Calculated properties

Task: estimate the PBEsol result for MnNiN in P2₁2₁2, no. 18 (2:2 superlattice).
Answer: magnetic moment 0.55 μB/atom